Crystal & Space group & Functional & Remark & ZnSiO$_3$–MgSiO$_3$ mixing energy (Ibam endmembers as reference) [meV atom⁻¹] \\
\hline
MgZn$_3$Si$_4$O$_{12}$ & C2, no. 5 & r²SCAN+D3(BJ)-ATM & doubtful: it includes the strain energy of another functional's geometry & -1.979 \\
MgZnSi2O6 & I222 & optB86b-vdW+U & doubtful: it includes the strain energy of another functional's geometry & -1.958 \\